Within r2SCAN meta-GGA, interstitial Ca in zinc-blende GaAs (F-43m) (in the lowest form on its migration path) (remark: this method missed its lab check) is found to have a principal value of the isotropic elastic dipole tensor, P, for q = +2 and E_F = E_VBM (positive = expansive) of 13.2 eV.
Within DD-r²SCAN, a Bi_{Ge} center in diamond-cubic Ge (energetically preferred configuration in each charge state) is found to have a principal value of the isotropic elastic dipole tensor, P, for q = +1 and E_F = E_VBM (positive = expansive) of 8.1 eV.
A Bi_{Zn} center in cubic Te1 Zn1 (F-43m, #216) (energetically preferred configuration in each charge state) was studied in DD-r²SCAN (remark: not checked against measurements), where its principal value of the isotropic elastic dipole tensor, P, for q = +1 and E_F = E_VBM (positive = expansive) equals 10.2 eV.
A Rh_{In} center in cubic InP (F-43m, #216) (energetically preferred configuration in each charge state) was studied in DD-r²SCAN, where its principal value of the isotropic elastic dipole tensor, P, for q = -1 and E_F = E_VBM (positive = expansive) equals -6.2 eV.